Formula, Theory, Remark, "Binding energy at the most stable site, relative to the free atom (positive = bound) [eV]", Energy of the most strongly bound site measured from the adatom state on the pristine sheet [eV]
one Zr atom on free-standing monolayer 1H-MoSe2 with one Se vacancy in the upper face, rev-vdW-DF2 on r²SCAN+rVV10 geometries, the same calculation in r2SCAN+rVV10 missed its lab check, 6.90, -4.33